DFT results

titanium disilicide in Fddd, randomly distributed substitutional Pt on Ti sites, 2.9 per 100 lattice sites, or 9% of the Ti sites; DFT (PBEsol); shortest Pt–Pt distance: 3.38 Å; smallest separation between any platinum atom and its nearest titanium neighbour: 3.05 Å; smallest separation between any platinum atom and its nearest silicon neighbour: 2.48 Å; shortest Ti–Ti distance: 3.13 Å; smallest separation between any titanium atom and its nearest silicon neighbour: 2.48 Å; shortest Si–Si distance: 2.43 Å